Computed values

ordered CaCd0.25Hg0.75Ge [I-42m] | LDA (remark: doubtful: it includes the strain energy of another functional's geometry) | energy relative to the composition-weighted average of CaHgGe and CaCdGe in their P4/nmm forms -3.730 meV/atom